DFT results

| Formula | Space group | Case | Functional | Remark | Vacuum work function [eV] |
|---|---|---|---|---|---|
| Mn2CoSb(110) | F-43m | 6.3 Å slab | vdW-DF-cx | doubtful | 4.48 |